Calculated properties

r2SCAN+rVV10 run on wurtzite-phase Al0.67Sc0.33N (0001) layer between two grounded Ti-terminated TiN (111) contacts, 8 cation planes thick, ordered alloy with zigzag chains of the rarer cation, rock-salt TiN strained to fit the film, abrupt single-domain model, with Sc in place of all the outermost cations at its top interface, polarized away from the top interface, planes counted from the interface that the polarization points away from (remark: not checked against measurements; the electrode is strained by up to 5.6%) finished: DOS at the Fermi level in cation layer 7 = 0.0057 per eV per cation, DOS at the Fermi level in cation layer 8 = 0.019 per eV per cation